Within r2SCAN, Co3Ni4ZnGa4 (P-3m1) (remark: the magnetic order is undecided) is found to have a largest atomic magnetic moment of 2.10 μB, a Js of 0.00 T, an unsigned degree of spin polarisation at EF of 0.00 % and a min(E_non-FM) − EFM of -1 meV per magnetic atom.